DFT results

Cu2BeGeS4 in I-42m by HSE06 hybrid DFT -> formation energy -0.61 eV/atom
Sc2Mg3Ag3 in P4/mmm by r2SCAN meta-GGA -> formation energy -0.18 eV/atom